| Compound | System | Theory | Remark | Result |
|---|---|---|---|---|
| In-substituted wurtzite Al0.75Sc0.25N (12.5% cation-site substitution) | zero stress, one Al30Sc12In6N48 special quasirandom structure (SQS) | r2SCAN+rVV10 | not checked against measurements | lattice constant a 3.267 Å; lattice constant c 5.110 Å |
| sphalerite-structure Ga0.75Sc0.25N:Al (16.7 at.% of cations) | zero stress, one Ga28Sc12Al8N48 special quasirandom structure (SQS) | DFT-r2SCAN | - | lattice constant a 4.571 Å |
| polar orthorhombic (Pca21) HfO2 with Y on 6.25% of the cation sites, Ti on 3.12% of the cation sites and compensating vacancies on 1.56% of the O sites | stress-free, one quasi-random Hf29Y2TiO63 cell | DFT-PBEsol | not checked against measurements | lattice constant a 5.227 Å; lattice constant b 5.038 Å; lattice constant c 5.067 Å |
| perovskite SrTiO3 with 2 Y substituting for Sr and 1 Sr vacancy per 4 formula units | most stable configuration found, stress-free, Pm symmetry, pseudocubic setting (a ≤ b ≤ c) | DFT (LDA) | not checked against measurements | lattice constant a 3.751 Å; lattice constant b 3.779 Å; lattice constant c 3.815 Å; volume per formula unit 54.06 Å³; mean bond angle at the anions that join octahedra 152.8 degrees; largest deviation of a cell angle from 90° 1.3 degrees |
| perovskite BaTiO3 with 1 Sc for Ti and 1 Ta for Ti in 8 formula units | lowest arrangement found, stress-free, space group Cm, pseudocubic axes a ≤ b ≤ c | DFT-PBEsol | not checked against measurements | lattice constant a 4.004 Å; lattice constant b 4.004 Å; lattice constant c 4.057 Å; volume per formula unit 65.03 Å³; mean bond angle at the anions that join octahedra 173.7 degrees; largest deviation of a cell angle from 90° 0.1 degrees |
| rutile TiO2 with 2 Al for Ti and 1 O vacancy in 8 formula units | lowest arrangement found, (101) film clamped to the lattice of SnO2, space group P1, the ideal rutile cell's axes | DFT (LDA) | not checked against measurements | lattice constant a 4.692 Å; lattice constant b 4.725 Å; lattice constant c 2.891 Å; volume per formula unit 31.94 Å³; largest deviation of a cell angle from 90° 4.1 degrees |
| wurtzite Al0.67Sc0.33N with Gd on 16.7% of the cation sites | stress-free, one quasi-random Al24Sc16Gd8N48 cell | DFT-r2SCAN | not checked against measurements | lattice constant a 3.405 Å; lattice constant c 5.084 Å |
| B-substituted wurtzite Al0.67Sc0.33N (16.7% cation-site substitution) | (0001) thin film under 0% biaxial strain, one quasirandom Al24Sc16B8N48 supercell | DFT-PBEsol | not checked against measurements | lattice constant a 3.222 Å; lattice constant c 4.819 Å |
| calcium- and silicon-codoped wurtzite AlN, with 16.7% and 16.7% of cation sites occupied, respectively | (0001) thin film under +1% biaxial strain, one quasirandom Al32Ca8Si8N48 supercell | DFT-PBEsol | not checked against measurements | lattice constant a 3.219 Å; lattice constant c 5.042 Å |
| wurtzite AlN with Be on 4.17% of the cation sites and Sn on 4.17% of the cation sites | stress-free, one quasi-random Al44Be2Sn2N48 cell | DFT-HSE06 | not checked against measurements | lattice constant a 3.110 Å; lattice constant c 4.979 Å |
| lithium- and phosphorus-codoped wurtzite AlN, with 8.33% and 8.33% of cation sites occupied, respectively | zero stress, one Al40Li4P4N48 special quasirandom structure (SQS) | r2SCAN+rVV10 | not checked against measurements | lattice constant a 3.100 Å; lattice constant c 4.953 Å |
| zincblende Ga0.75Sc0.25N containing compensating cation vacancies (4.17% of cation sites) and nitrogen vacancies (4.17% of nitrogen sites) | zero stress, one Ga34Sc12N46 special quasirandom structure (SQS) | DFT (LDA) | - | lattice constant a 4.556 Å |